## non-crystalline In-Zn oxide of metal composition In:Zn = 2:1, In atom (bonded to 5 O; to 6 O without the defect; 2.62 Å from the defect) at an O vacancy holding two H (charge +2; as one H on metal and a hydroxyl; the missing O was bonded to 4 In; nearest metals In at 1.9 Å, In at 2.0 Å, In at 2.4 Å, In at 2.6 Å and In at 3.3 Å)
r2SCAN results
remark: such values missed their lab check, which had only other elements; a learned potential made the glass; includes a lasting rearrangement of the glass; the sign means little, as η is near 1
¹¹⁵In quadrupolar coupling constant C_Q: 178 MHz
quadrupolar asymmetry parameter ηQ: 0.98

## amorphous In-Ga oxide (In:Ga = 1:2), In atom (bonded to 5 O; to 6 O without the defect; 2.20 Å from the defect) at an O vacancy (charge 0; the missing O was bonded to 2 In and 2 Ga; nearest metals Ga at 1.5 Å, In at 1.8 Å, In at 2.2 Å, Ga at 2.5 Å and Ga at 3.7 Å)
HSE06 on r2SCAN geometries results
remark: such values missed their lab check, which had only other elements; a learned potential made the glass
¹¹⁵In quadrupolar coupling constant C_Q: -192 MHz

## amorphous oxide with a metal composition of In:Ga:Zn = 4:1:1, In atom (bonded to 6 O at 2.10 to 2.37 Å), quenched structure 6, no defects
LAK on r2SCAN geometries results
remark: such values missed their lab check, which had only other elements; a learned potential made the glass
¹¹⁵In quadrupolar coupling constant C_Q: 209 MHz

## amorphous In-Ga oxide (In:Ga = 2:1), In atom (bonded to 6 O; 3.89 Å from the defect) at an O vacancy holding one H (charge +1; as H on metal; the missing O was bonded to 2 In and 2 Ga; nearest metals Ga at 2.0 Å, In at 2.0 Å, In at 2.2 Å, Ga at 2.5 Å and Ga at 3.7 Å)
LAK on r2SCAN geometries results
remark: such values missed their lab check, which had only other elements; a learned potential made the glass
¹¹⁵In quadrupolar coupling constant C_Q: -151 MHz

## amorphous In-Zn oxide (In:Zn = 5:1), In atom (with a share of the trapped electrons; neighbours O at 2.10, 2.13, 2.17 and 2.22 Å; nearest metal Zn at 2.98 Å; 1.97 Å from the defect) at an O vacancy (charge 0; the missing O was bonded to 3 In and 1 Zn; nearest metals In at 2.0 Å, In at 2.2 Å, In at 2.5 Å, Zn at 3.3 Å and In at 3.5 Å)
LAK on r2SCAN geometries results
remark: such values missed their lab check, which had only other elements; a learned potential made the glass; it may ionize in a larger cell
¹¹⁵In quadrupolar coupling constant C_Q: 179 MHz
quadrupolar asymmetry parameter ηQ: 0.17

## non-crystalline In-Ga oxide of metal composition In:Ga = 3:1, In atom (bonded to 6 O; 3.80 Å from the defect) at an O vacancy with one H 2.3 Å away (charge -1; as H on metal; the missing O was bonded to 3 In; the metals nearest to the vacant site are In at 1.3 Å, In at 2.0 Å, In at 2.5 Å, In at 3.7 Å and In at 3.8 Å)
r2SCAN results
remark: such values missed their lab check, which had only other elements; a learned potential made the glass; the structure isn't a minimum in HSE06; it may ionize in a larger cell; metals trap two of the electrons, and in HSE06 such forms are almost never as stable as charge +1
¹¹⁵In quadrupolar coupling constant C_Q: 160 MHz
quadrupolar asymmetry parameter ηQ: 0.77

## amorphous oxide with a metal composition of In:Ga:Zn = 10:1:1, In atom (bonded to 4 O; to 5 O without the defect; 2.14 Å from the defect) at an O vacancy (charge +2; the missing O was bonded to 4 In; nearest metals In at 2.1 Å, In at 2.4 Å, In at 2.4 Å, In at 2.7 Å and In at 3.6 Å)
LAK on r2SCAN geometries results
remark: such values missed their lab check, which had only other elements; a learned potential made the glass
¹¹⁵In quadrupolar coupling constant C_Q: 353 MHz

## a-InGaZnO4 (cooling rate 270 K/ps), In atom (bonded to 6 O; 3.12 Å from the defect) at an O vacancy with one H 2.7 Å away (charge -1; as H on metal; the missing O was bonded to 1 In, 1 Ga and 1 Zn; the metals nearest to the vacant site are In at 1.3 Å, Ga at 1.6 Å, Zn at 2.7 Å, In at 3.1 Å and Ga at 3.4 Å)
LAK on r2SCAN geometries results
remark: such values missed their lab check, which had only other elements; a learned potential made the glass; metals trap two of the electrons, and in HSE06 such forms are almost never as stable as charge +1
¹¹⁵In quadrupolar coupling constant C_Q: 184 MHz

## non-crystalline In-Ga oxide of metal composition In:Ga = 1:1, In atom (bonded to 7 O; to 6 O without the defect; 3.15 Å from the defect) at an O vacancy with one H 3.0 Å away (charge +1; as H on metal; the missing O was bonded to 2 In and 2 Ga; the metals nearest to the vacant site are In at 2.2 Å, Ga at 2.4 Å, Ga at 2.4 Å, In at 2.8 Å and Ga at 3.4 Å)
r2SCAN results
remark: such values missed their lab check, which had only other elements; a learned potential made the glass
¹¹⁵In quadrupolar coupling constant C_Q: -229 MHz
quadrupolar asymmetry parameter ηQ: 0.54

## amorphous oxide with a metal composition of In:Ga:Zn = 3:1:1, In atom (bonded to 5 O; 3.95 Å from the defect) at an O vacancy (charge +2; the missing O was bonded to 4 In; nearest metals In at 2.2 Å, In at 2.4 Å, In at 2.5 Å, In at 2.8 Å and Zn at 3.3 Å)
LAK on r2SCAN geometries results
remark: such values missed their lab check, which had only other elements; a learned potential made the glass; includes a lasting rearrangement of the glass
¹¹⁵In quadrupolar coupling constant C_Q: -330 MHz

## amorphous In-Zn oxide (In:Zn = 1:1), In atom (neighbours O at 1.99, 2.03, 2.10 and 2.12 Å; nearest metal Zn at 2.88 Å; 2.44 Å from the defect) at an O vacancy (charge +2; the missing O was bonded to 2 In and 2 Zn; nearest metals In at 2.4 Å, In at 2.7 Å, Zn at 2.7 Å, Zn at 2.7 Å and Zn at 2.7 Å)
HSE06 on r2SCAN geometries results
remark: such values missed their lab check, which had only other elements; a learned potential made the glass
¹¹⁵In quadrupolar coupling constant C_Q: -403 MHz
quadrupolar asymmetry parameter ηQ: 0.42

## amorphous oxide with a metal composition of In:Ga:Zn = 3:2:1, In atom (bonded to 6 O; 2.76 Å from the defect) at interstitial H (charge -1; as a hydroxyl; nearest metals Ga at 2.4 Å, In at 2.8 Å, Zn at 2.9 Å, Zn at 3.0 Å and Ga at 3.6 Å)
r2SCAN results
remark: such values missed their lab check, which had only other elements; a learned potential made the glass; it may ionize in a larger cell; metals trap two of the electrons, and in HSE06 such forms are almost never as stable as charge +1; includes a lasting rearrangement of the glass
¹¹⁵In quadrupolar coupling constant C_Q: -232 MHz
quadrupolar asymmetry parameter ηQ: 0.36

## amorphous In-Ga-Zn oxide (In:Ga:Zn = 2:3:1), In atom (bonded to 6 O; 2.51 Å from the defect) at an O vacancy (charge 0; the missing O was bonded to 3 In; nearest metals In at 1.8 Å, In at 2.0 Å, In at 2.5 Å, Zn at 3.4 Å and Ga at 3.5 Å)
LAK on r2SCAN geometries results
remark: such values missed their lab check, which had only other elements; a learned potential made the glass
¹¹⁵In quadrupolar coupling constant C_Q: 208 MHz

## non-crystalline In-Zn oxide of metal composition In:Zn = 1:3, In atom (bonded to 4 O; to 5 O without the defect; 2.60 Å from the defect) at an O vacancy (charge +2; the missing O was bonded to 1 In and 3 Zn; nearest metals Zn at 2.2 Å, Zn at 2.2 Å, In at 2.6 Å, Zn at 2.6 Å and Zn at 3.5 Å)
r2SCAN results
remark: such values missed their lab check, which had only other elements; a learned potential made the glass
¹¹⁵In quadrupolar coupling constant C_Q: -292 MHz
quadrupolar asymmetry parameter ηQ: 0.38

## amorphous In-Ga oxide (In:Ga = 1:5), In atom (with a share of the trapped electrons; neighbours O at 2.14, 2.17, 2.21 and 2.22 Å; nearest metal Ga at 2.75 Å; 3.59 Å from the defect) at an O vacancy holding one H (charge -1; as H on metal; the missing O was bonded to 1 In and 2 Ga; nearest metals In at 1.9 Å, Ga at 2.0 Å, Ga at 2.8 Å, Ga at 3.5 Å and Ga at 3.6 Å)
HSE06 on r2SCAN geometries results
remark: such values missed their lab check, which had only other elements; a learned potential made the glass; it may ionize in a larger cell; metals trap two of the electrons, and in HSE06 such forms are almost never as stable as charge +1
¹¹⁵In quadrupolar coupling constant C_Q: -325 MHz
quadrupolar asymmetry parameter ηQ: 0.79